Simulation summary

We ran r2SCAN on AuGeSi in Amm2 and found that its L* is 71, its CIE 1976 a* coordinate is 2, its CIELAB b* is -7 and its C*ab is 8.

We ran r2SCAN on PdAu₂ in No. 12 and found that its product of resistivity and electron mean free path along the least favourable axis is 12.7 ×10⁻¹⁶ Ω m².

When MoCrSi4 in P4/mmm is calculated with r2SCAN, the mean atoms-in-molecules (AIM) charge on Mo is 0.12 e, the mean atoms-in-molecules (AIM) charge on Cr is 0.41 e and the mean atoms-in-molecules (AIM) charge on Si is -0.13 e.

We ran r²SCAN+rVV10 on Rb₄ThPu₃Se₈ in No. 166 and found that its mean atoms-in-molecules (AIM) charge on Rb is 0.79 e, its mean atoms-in-molecules (AIM) charge on Th is 2.23 e, its mean atoms-in-molecules (AIM) charge on Pu is 1.66 e and its mean atoms-in-molecules (AIM) charge on Se is -1.29 e.

We ran r2SCAN on Mg₃NiRu₂Sn₃ in No. 189 and found that its L* is 70, its CIE 1976 a* coordinate is 6, its CIELAB b* is 2 and its C*ab is 6.

We ran r2SCAN on Nb₄CrRu₃ in No. 123 and found that its density of states at the Fermi energy is 0.81 per eV per atom.

We ran r²SCAN+rVV10 on SbO₂H₅Cl₆ in No. 15 and found that its O–H nearest-neighbor distance is 0.98 Å, its H–Cl nearest-neighbor distance is 2.20 Å and its Sb–Cl nearest-neighbor distance is 2.37 Å.

We ran r²SCAN+rVV10 on C₂₂H₂₂N₂O₆ in No. 2 and found that its hole mass mh at 10 degrees from [110] is 2.8 m_0 and its hole mass mh at 15 degrees from [11̄0] is 4.3 m_0.